PtNiAl3 (space group P3m1) (+2% biaxial strain in the (0001) plane) was studied in PBEsol, where its density of states N(E) averaged over approximately E$_F$ ± 0.2 eV equals 0.222 states/eV per atom.
cubic double perovskite Sr$_2$CrReO$_6$ ((001) plane strained biaxially by +1%) was studied in PBE (remark: doubtful), where its density of states N(E) averaged over approximately E$_F$ ± 0.2 eV equals 0.259 states/eV per atom, its spin polarisation near the Fermi level equals -99.97 %, its maximum local spin moment equals 2.348 μ_B, its E(ε) − E(0) equals 2.107 meV/atom and its mean in-plane stress σ$_∥$ (positive = tensile) equals 3.086 GPa.
Within GFN1-xTB (tight binding), rhombohedral Si$_2$CGe (space group R3m, #160) ((0001) plane strained biaxially by +1.5%) is found to have a density of states N(E) averaged over approximately E$_F$ ± 0.2 eV of 0.113 states/eV per atom, an E(ε) − E(0) of 4.396 meV/atom and a mean in-plane stress σ$_∥$ (positive = tensile) of 2.630 GPa.
Within r2SCAN, monoclinic CuZn$_3$O$_4$ (space group Cm, #8) is found to have a density of states N(E) averaged over approximately E$_F$ ± 0.2 eV of 0.514 states/eV per atom.